| Crystal | Symmetry | System | Theory | Electronic DOS in a window of about ±0.2 eV centered on the Fermi energy [states/eV per atom] |
|---|---|---|---|---|
| MnV10 | C2/m, #12 | (100) surface plane, t_film = 6.9 Å | LDA | 1.337 |